Calculated properties

tetragonal ZrPd6Sb in P4/mmm / TASK / DOS near E_F (about ±0.2 eV): 0.436 states/eV per atom
orthorhombic TaSi2 (tantalum disilicide) in Fddd / DFT (r2SCAN) / DOS near E_F (about ±0.2 eV): 0.235 states/eV per atom
orthorhombic Ta3Rh5 in Amm2, on the lattice of Mo3Rh5 / DFT (r2SCAN) (remark: doubtful: the average over energy may be far from the value at the Fermi level itself, and can even change the other way) / DOS near E_F (about ±0.2 eV): 0.730 states/eV per atom
orthorhombic Ni5Tl in Cmmm / DFT (PBEsol) / DOS near E_F (about ±0.2 eV): 1.452 states/eV per atom / DOS spin polarization near E_F: -52.06 % / arithmetic mean of the Voigt and Reuss shear moduli: 65.81 GPa / polycrystalline Young's modulus (Hill): 176.6 GPa / largest local magnetic moment (spin contribution): 0.335 Bohr magnetons / Poisson's ratio from the Hill-averaged bulk and shear moduli: 0.342
tetragonal ZrS (zirconium monosulfide) in P4/nmm, +1.6% biaxial strain in the (110) plane / rev-vdW-DF2 / DOS near E_F (about ±0.2 eV): 0.709 states/eV per atom / energy difference ΔE with respect to the unstrained lattice: 8.926 meV per atom / ⟨σ_∥⟩ (tension positive): 4.631 GPa
tetragonal LaAg2Ga2 in I4/mmm / WC / DOS near E_F (about ±0.2 eV): 0.571 states/eV per atom
tetragonal TiTaZn4 in P4/mmm / WC / DOS near E_F (about ±0.2 eV): 0.473 states/eV per atom
orthorhombic LaHfNi2 in Amm2 / GAM / DOS near E_F (about ±0.2 eV): 0.915 states/eV per atom / mean Fermi speed: 2.616 10⁵ m/s
tetragonal HfTa3P2 in I4mm / TM / DOS near E_F (about ±0.2 eV): 0.527 states/eV per atom
Zr2S in P63/mmc / WC / DOS near E_F (about ±0.2 eV): 0.446 states/eV per atom
tetragonal TaMoSi2As2 in P4mm / DFT (r2SCAN) / DOS near E_F (about ±0.2 eV): 0.335 states/eV per atom / orientationally averaged unscreened plasma frequency: 3.364 eV / intraband plasma frequency ω_p (E ∥ ab): 3.505 eV / c-axis Drude plasma frequency: 3.061 eV / directionally averaged resistivity–mean free path product: 21.47 10⁻¹⁶ Ω m² / in-plane ρ_0 × λ (⊥ c): 18.98 10⁻¹⁶ Ω m²
tetragonal PdCu2Ga in P4/mmm / hybrid DFT (HSE06) / DOS near E_F (about ±0.2 eV): 0.301 states/eV per atom / mean Fermi speed: 8.789 10⁵ m/s / arithmetic mean of the Voigt and Reuss shear moduli: 44.44 GPa / polycrystalline Young's modulus (Hill): 120.7 GPa / elastic stiffness coefficient c11: 174.3 GPa / elastic stiffness coefficient c12: 132.6 GPa
orthorhombic Hf2Nb2CN3 in Pmm2 / hybrid DFT (HSE06) / DOS near E_F (about ±0.2 eV): 0.289 states/eV per atom
cubic ScMnNiPt in F-43m, on the lattice of ScMnRhPt / WC / DOS near E_F (about ±0.2 eV): 0.665 states/eV per atom / mean Fermi speed: 4.870 10⁵ m/s / DOS spin polarization near E_F: -18.58 % / largest local magnetic moment (spin contribution): 3.875 Bohr magnetons
HfTiB4 in P6/mmm / WC / DOS near E_F (about ±0.2 eV): 0.137 states/eV per atom
cubic Nb6IrAl in Pm-3, on the lattice of W6IrAl / DFT (PBEsol) / DOS near E_F (about ±0.2 eV): 0.874 states/eV per atom